Calculated properties

Compound	Case	Theory	Remark	Unrelaxed removal energy of neutral O (all atoms fixed) [eV]
initially bare Ru(10-10), then modified (added O: 4.4 per nm²)	recoil ejection of O from the surface, kick along the outward normal to the O atom, which has 3 O-Ru bonds to the surface and is outermost, 0.92 nm² cell at 0 K	r²SCAN	this method missed its lab check on differences between elements' cohesive energies	5.97